Calculated properties

hexagonal CoFe intermetallic [#187], +1% uniaxial strain along [0001] | PET-OMAD-S (machine-learned potential) | strain-induced change in total energy: 1.492 meV per atom | uniaxial stress (tension positive): 4.868 GPa
rhombohedral KH$_{3}$F$_{4}$ [#167], +3% uniaxial strain along [1-100] | GGA-PBE | strain-induced change in total energy: 0.930 meV per atom | uniaxial stress (tension positive): 0.754 GPa